Computed values

* tetragonal GdZr4C4N [P4/nmm, #129]: r²SCAN (remark: the magnetic order is undecided) net moment 0.70 μB per atom
* LiRh [Pm-3m]: r²SCAN energy of formation 0.07 eV per atom
* monoclinic EuSbO4 [P2/c, #13], U: 5, valence: 3: r²SCAN+U, with Eu³⁺ and U = 5 eV position of the highest filled 4f level by r2SCAN+U -3.4 eV, position of the lowest empty 4f level by r2SCAN+U 2.4 eV
* rhombohedral CdAl4Sb4S [R3m, #160]: r²SCAN+rVV10 net moment 0.00 μB per atom
* rhombohedral bismuth manganese trioxide (BiMnO3) [R3m, #160]: r²SCAN+U+rVV10 energy of formation -1.67 eV per atom
* monoclinic sodium hexachlorotitanate(III) (Na3TiCl6) [P21/c, #14]: r²SCAN+U calculated least direct gap 1.78 eV
* TiCu2Zn3 [P-3m1]: r²SCAN energy of formation -0.12 eV per atom
* rhombohedral Ca2Mn2Ni15 [R-3m, #166]: r²SCAN energy of formation -0.10 eV per atom